Simulation summary

AM05 gives Pb substituting for Al (next to 6 Al, 2 Fe and 4 La) in LaFeAl4 (Pmma) (1 in 16) (remark: doubtful: it includes the strain energy of another functional's geometry) a substitution energy of 0.58 eV.

rVV10 predicts that Ta2Hf3S2Se8 (P1) has a density of states within about 0.4 eV of the Fermi level of 0.320 states/eV per atom.

SCAN+rVV10 predicts that ordered In0.25Al0.75P0.5Sb0.5(11-20) (P3m1) (t_film = 10.4 Å) has a theoretical band gap of 1.24 eV.

r²SCAN gives a (010) film of Hf3Pd2NiGaAl2 (about 12 Å thick ({10-10} on the underlying hexagonal axes), with Au for the outermost Pd) a density of states within about 0.2 eV of the Fermi level of 0.518 states/eV per atom.